Simulation summary

Crystal	System	Theory	Remark	Most favourable monolayer density in terms of energy per molecule (of 3.63, 4.15 and 4.84) [molecules/nm²]
pristine (111) facet of Al	ordered monolayer of the thiol C12H26S (R-SH → RS* + ½ H2, R = dodecyl)	r2SCAN+rVV10 on rev-vdW-DF2 geometries	this kind of calculation missed its lab check	3.63